Calculated properties

the transition state of the gas-phase oxidative addition Cu(acac) + N2H4 → Cu(acac)(NH2)2 (singlet path; acac: acetylacetonate) was studied in ωB97X-D3(BJ) (remark: spin-contaminated), where its breaking N–N bond length equals 1.91 Å, its N-N Mayer bond order (breaking bond) equals 0.61, its Cu-N distance of the shorter forming bond equals 1.92 Å, its transition-state Mayer bond order of the shorter forming Cu-N bond equals 0.61, its Cu-N distance of the longer forming bond equals 1.93 Å and its Cu-N Mayer bond order of the longer forming bond equals 0.60.